single W adatom on α-cristobalite SiO2(101) with 4.9 single silanols per nm², unreacted with the surface by PBEsol (remark: the same calculation in r2SCAN+rVV10 missed its lab check; rests on an intact structure that is metastable against reacting with the surface) -> binding energy against the free atom (positive if bound) 0.50 eV
a single Ti adatom on θ-TaN(0001), with a full layer of NH in the places of the next N, including any reaction with the surface by RPBE (remark: the same calculation in r2SCAN+rVV10 missed its lab check; it reacts with the surface, and a lower structure may well be missing; an idealized termination) -> binding energy against the free atom (positive if bound) 6.16 eV
isolated Cu adatom on O-covered W(110) (0.5 ML O in threefold hollows, 2×1 structure), unreacted with the surface by r2SCAN+rVV10 (remark: this method missed its lab check) -> binding energy against the free atom (positive if bound) 3.19 eV
single Ag adatom on Si(111), with one CH3 on each top Si atom, unreacted with the surface by HSE06+D3(BJ)//r2SCAN+rVV10 (remark: the same calculation in r2SCAN+rVV10 missed its lab check) -> binding energy against the free atom (positive if bound) 0.25 eV